Computed values

Hf<sub>4</sub>ZrAg<sub>5</sub> (space group P4/mmm, tetragonal) was studied in DFT (PBEsol) (remark: doubtful), where its density of electronic states g(E) within roughly 0.2 eV on either side of the Fermi level equals 0.952 states/eV per atom.
Within r2SCAN meta-GGA, PbHgSSe (space group P2/m, monoclinic) is found to have a reflectivity at 589 nm of 53.48 %, a refractive index at a wavelength of 589 nm of 4.962, an imaginary part of the refractive index at 589 nm of 2.668, a refractive index at a wavelength of 193 nm of 1.159 and an imaginary part of the refractive index at 193 nm of 1.637.
Within DFT (PBEsol), SmAg2Ge2 (space group #139) is found to have a density of electronic states g(E) within roughly 0.2 eV on either side of the Fermi level of 2.358 states/eV per atom, a degree of spin polarisation around E<sub>F</sub> of 88.26 % and a maximum spin magnetic moment on a single atom of 5.419 μ_B.
UNi<sub>4</sub>Al (space group F-43m, cubic) (ε<sub>biax</sub> = +3% in the (001) plane, all other strains zero) was studied in DFT (PBEsol) (remark: without LO-TO splitting), where its highest Γ-point phonon frequency equals 338 cm^-1.